{"compound": "O-vacancy defect with H and F added, near the a-SiO₂/a-InGaZnO₄ heterointerface", "system": "5.6 Å deep in a-SiO₂, measured from interface 1", "method": "r²SCAN", "remark": "one site in one model; not checked against measurements", "passivation reaction energy (negative if exothermic) exchanging atoms with H₂ molecules and F₂ molecules, Fermi level at mid-gap of amorphous InGaZnO₄ [eV]": -5.02, "passivation reaction energy (negative if exothermic) from HF (Fermi level at mid-gap of amorphous InGaZnO4) [eV]": -2.20}
{"compound": "O-vacancy defect with H and F added, near the a-Al₂O₃/a-InGaZnO₄ heterointerface", "system": "2.0 Å deep in a-Al₂O₃, measured from interface 1", "method": "r²SCAN", "remark": "one site in one model; a lower structure may be missing; not checked against measurements", "passivation reaction energy (negative if exothermic) exchanging atoms with H₂ molecules and F₂ molecules, Fermi level at mid-gap of amorphous InGaZnO₄ [eV]": -5.30, "passivation reaction energy (negative if exothermic) from HF (Fermi level at mid-gap of amorphous InGaZnO4) [eV]": -2.48}